DFT results

crystal	space group	functional	computed lowest direct band-gap energy E_dir [eV]
In2Al3Sb4As	R3m	r2SCAN	0.278